Simulation summary

With r2SCAN, we obtain for YAl15N16 in P-42m a net spin moment of 0.00 Bohr magnetons per atom.
Calculations on PdSnTe3 in Pnma with r2SCAN+rVV10 yield a net spin moment of 0.00 Bohr magnetons per atom.
Calculations on CaGeN2 in P3m1 with HSE06 yield a net spin moment of 0.00 Bohr magnetons per atom.
With r2SCAN, we obtain for Pr2MgPdO6 in P21/c (remark: 4f moments left out) a net spin moment of 0.00 Bohr magnetons per atom.
Calculations on MgZnS2 in Pna21 with HSE06 yield a net spin moment of 0.00 Bohr magnetons per atom.
With r2SCAN+rVV10, we obtain for NaGaTe2 in C2/c a net spin moment of 0.00 Bohr magnetons per atom.
With r2SCAN+rVV10, we obtain for HfSe2Cl2 in C2/m a net spin moment of 0.00 Bohr magnetons per atom.
Calculations on V3(PO4)2 in P4_332 with r2SCAN yield a net spin moment of 0.00 Bohr magnetons per atom.
With r2SCAN, we obtain for Gd12Ga6Al10Hf3O48 in R-3 (remark: the magnetic order is undecided) a net spin moment of 0.00 Bohr magnetons per atom.
With r2SCAN+rVV10, we obtain for Sb32O45 in R3m a net spin moment of 0.00 Bohr magnetons per atom.
Calculations on NaLiO in Pnma with r2SCAN yield a net spin moment of 0.00 Bohr magnetons per atom.
Calculations on Cs2K3Li3BaCaNi2As4S4 in P-1 with r2SCANh yield a net spin moment of 0.00 Bohr magnetons per atom.
Calculations on Al8AsP7 in P2/m with r2SCAN yield a net spin moment of 0.00 Bohr magnetons per atom.
With r2SCAN, we obtain for Ba2In2O5 in I4_122 a net spin moment of 0.00 Bohr magnetons per atom.
Calculations on Rh2ZnTe in Fm-3m with r2SCAN+rVV10 yield a net spin moment of 0.00 Bohr magnetons per atom.
Calculations on Th2Ir2In in Cmmm with r2SCAN yield a net spin moment of 0.00 Bohr magnetons per atom.